Compound; System; Method; Remark; Longitudinal sound speed along c at open circuit [km/s]
Y-substituted wurtzite Al0.75Sc0.25N (16.7% cation-site substitution); (0001) film, in-plane biaxial strain -3%, a single quasi-random Al28Sc12Y8N48 configuration; LDA; not checked against measurements; 8.19
In-substituted wurtzite AlN (16.7% cation-site substitution); (0001) film, in-plane biaxial strain +1%, a single quasi-random Al40In8N48 configuration; PBEsol; not checked against measurements; 9.13
wz-Ga0.75Sc0.25N containing compensating V_cation (2.08% of cation sites) and V_N (2.08% of N sites); fully relaxed, single Ga35Sc12N47 SQS; LDA; not checked against measurements; 7.12
wurtzite AlN alloyed with Zn and Ti at 8.33% and 8.33% of the cation sites, respectively; (0001) film, in-plane biaxial strain -1%, a single quasi-random Al40Zn4Ti4N48 configuration; LDA; not checked against measurements; 10.06